First-principles data

When 1T-TiSe$_2$ (+1.5% uniaxial deformation along [1-100], cell otherwise fixed) is calculated with r2SCAN+D3(BJ), the reflectance at 589 nm is 39.74 %, the 589 nm refractive index is 2.062, the extinction coefficient at 589 nm is 2.077, the 193 nm refractive index is 1.003 and the extinction coefficient at 193 nm is 1.605. As measured, unstrained TiSe2 (P-3m1) has a refractive index of 5.92.